{"compound": "CsTaF₆", "space_group": "R3̄m, no. 166", "method": "DFT (r2SCAN)", "shear modulus [GPa]": 5, "Young's modulus [GPa]": 13}
{"compound": "IrAg₁₂Au₇Zn₈", "space_group": "R3m, no. 160", "method": "DFT (r2SCAN)", "shear modulus [GPa]": 24, "Young's modulus [GPa]": 67}
{"compound": "Mg₄N₂Se", "space_group": "Fd3̄m, no. 227", "method": "r2SCAN+rVV10", "shear modulus [GPa]": 46, "Young's modulus [GPa]": 119}
{"compound": "YScN₂", "space_group": "Fd3̄m, no. 227", "method": "DFT (r2SCAN)", "shear modulus [GPa]": 140, "Young's modulus [GPa]": 336}
{"compound": "BeSe", "space_group": "P6₃mc, no. 186", "method": "r2SCAN+rVV10", "shear modulus [GPa]": 57, "Young's modulus [GPa]": 138}
{"compound": "Cs2Cu2SnSe2S2", "space_group": "C2/m", "method": "r2SCAN+rVV10", "shear modulus [GPa]": 17, "Young's modulus [GPa]": 44}
{"compound": "delafossite PrCuO₂", "method": "DFT (r2SCAN)", "shear modulus [GPa]": 27, "Young's modulus [GPa]": 76}
{"compound": "Rh₃Sn₂B", "space_group": "P6/mmm, no. 191", "method": "DFT-PBEsol", "shear modulus [GPa]": 85, "Young's modulus [GPa]": 218}
{"compound": "KCu2ScAl2Si2O12", "space_group": "P-1", "method": "r2SCAN+U", "shear modulus [GPa]": 32, "Young's modulus [GPa]": 81}
{"compound": "PrPd₃Be₂", "space_group": "P6/mmm, no. 191", "method": "DFT (r2SCAN)", "shear modulus [GPa]": 65, "Young's modulus [GPa]": 167}
{"compound": "GeOsSe", "space_group": "Pca2₁, no. 29", "method": "r2SCAN+rVV10", "shear modulus [GPa]": 63, "Young's modulus [GPa]": 166}
{"compound": "Rb₃Mg₂Cl₇", "space_group": "I4/mmm, no. 139", "method": "DFT (r2SCAN)", "shear modulus [GPa]": 14, "Young's modulus [GPa]": 35}
{"compound": "Ti₃Au₄N₂", "space_group": "P3̄m1, no. 164", "method": "DFT (r2SCAN)", "shear modulus [GPa]": 57, "Young's modulus [GPa]": 154}
{"compound": "Bi₂In₁₃Se₂₁", "space_group": "R3̄, no. 148", "method": "r2SCAN+rVV10", "shear modulus [GPa]": 15, "Young's modulus [GPa]": 40}
{"compound": "Nb₄W₉Se₂₆", "space_group": "P6̄2c, no. 190", "method": "r2SCAN+rVV10", "shear modulus [GPa]": 20, "Young's modulus [GPa]": 52}
{"compound": "K3Cu3P2", "space_group": "R-3m", "method": "r2SCAN+rVV10", "shear modulus [GPa]": 15, "Young's modulus [GPa]": 39}